Compound, Symmetry, Theory, Remark, Lead of parallel spins over the best other order [meV per magnetic atom]
Ag21Hg3Si7BO32, "R3, No. 146", r²SCAN, the magnetic order is undecided, 3
V19S36, "P1, No. 1", r²SCAN, -, 7